RPBE predicts that the (210) surface of MoRhP (space group Pnma) has a H adsorption energy (RPBE) of -0.52 eV, a S adsorption energy (RPBE) of -1.66 eV and a ΔE_H* − ΔE_S* (RPBE) of 1.15 eV.
HSE06+D3 predicts that TlCuGa2O4 (space group C2) has a formation energy of -1.28 eV/atom.
HSE06 with charged-cell correction predicts that 650 °C-annealed MoTe2 with a MoSe2 content of 10% and niobium doping of 10^20.2 cm⁻³ (growth conditions: 800 °C, anion share 0.6, 10^−0.5 bar hydrogen) has an acceptor level measured from the valence-band edge of 0.112 eV.
r2SCAN meta-GGA predicts that the (112) surface of CaNi2Si2 (space group I4/mmm) (no spin) has a WF of 3.86 eV.
r2SCAN meta-GGA gives SmRu2Be2 (space group Fddd) (spin-restricted) a V/N of 15.7 Å³ per atom.
r2SCAN+rVV10 predicts that Ca2TeI2 (space group R-3m) has a magnetic moment of 0.00 Bohr magnetons per atom.
r2SCAN meta-GGA gives Rh4Ga3Ge (space group Im-3m) a formation energy of -0.60 eV/atom.
r2SCAN+U ΔSCF predicts that CaSiN2 (space group I-42d) has a Eu²⁺ Stokes shift of 0.18 eV.
r2SCAN meta-GGA predicts that LaInF6 (space group P21/m) has a magnetic moment of 0.00 Bohr magnetons per atom.
r2SCAN+U predicts that CuCrO4 (space group I-4) has a theoretical density of 3.53 g/cm^3.
r2SCAN meta-GGA gives Ti3C2P2 (space group P-3m1) a magnetic moment of 0.00 Bohr magnetons per atom.
r2SCAN meta-GGA gives LiI·H2O (space group Cmcm) a magnetic moment of 0.00 Bohr magnetons per atom.
r2SCAN meta-GGA predicts that half-Heusler MgCuSb has a theoretical density of 5.89 g/cm^3, a formation energy ΔE_cp relative to the most competing phases of -52 meV atom⁻¹, a cohesive energy per atom of 3.05 eV/atom and a density of states at the Fermi level of 0.11 per eV per atom.
VASP (HSE06) gives Si(111) with mixed Br/CH3/P termination (1/3 ML each) under −2% strain an ionization energy of 5.08 eV and an electron affinity χ of 4.13 eV.
r2SCAN meta-GGA gives NiAsP (space group P213) a magnetic moment of 0.00 Bohr magnetons per atom.
DFT (PBE) gives the (100) surface of AcS (space group Fm-3m) a WF of 1.99 eV.
DFT (PBEsol) predicts that Ag3Te2 (space group P4/nmm) (compare: mixture) has a V_0 (PBEsol) of 24.28 Å³ per atom and a formation energy calculated with the PBEsol functional of 0.025 eV/atom.
DFT (PBE) gives the (110) surface of L12 NbRu3 (space group Pm-3m) a surface energy per unit area of 2.55 J/m2.
r2SCAN meta-GGA predicts that Er4ReHO3(C2O4)2(HPO3)3·8H2O (space group P1) (remark: 4f moments left out) has a magnetic moment of 0.00 Bohr magnetons per atom.
HSE06 defect energies in mass action gives 10^17.9 cm⁻³ Al-doped 4H-SiC from growth at 1400 °C and anion share 1 (remark: an upper limit) a log₁₀ of the charge carried by compensating defects in e per cm³ of 12.
PET-MAD, on a structure that it relaxed and DFT didn't gives the (0001) surface of CaRh3 (space group R-3m) a MLIP adsorption energy E_ads of N at the MLIP-relaxed geometry of -0.72 eV.
r2SCAN meta-GGA predicts that the (112) surface of AcRhSi3 (space group I4mm) has a surface energy per unit area of 1.18 J/m2.
r2SCAN+rVV10 gives Hg2PtCl7 (space group P-1) a theoretical density of 5.59 g/cm^3 and a cohesive energy per atom of 2.41 eV/atom.
DFT (PBE) gives hcp Pb (space group P63/mmc) a magnetic moment of 0.00 Bohr magnetons per atom.